Compound & Symmetry & Case & Method & Remark & (PF/τ)_max (300 K) [×10¹⁰ W/(m K² s)] & (PF/τ)_max (600 K) [×10¹⁰ W/(m K² s)] & (PF/τ)_max (900 K) [×10¹⁰ W/(m K² s)] \\
\hline
cesium magnesium hydride (Cs$_{4}$Mg$_{3}$H$_{10}$) & Cmce & mobile holes (h⁺) & r2SCAN with spin–orbit coupling & - & 12 & 20 & 23 \\
Cu$_{2}$SiTe$_{2}$Se & Cmc2$_{1}$ & mobile holes (h⁺) & r2SCAN with spin–orbit coupling & The undoped crystal's own electrons and holes change the coefficient by 10 μV/K or more up to 10¹⁹ per cm³ at 600 K and up to 10²⁰ at 900 K, and the second set's often at heavier doping and lower temperature too. Those values, of which some even have their sign reversed, hang on the gap, and on giving electrons and holes the same relaxation time. r2SCAN usually makes a gap too narrow. HSE06 gives these bands a gap of 0.94 eV & 11 & 25 & 38 \\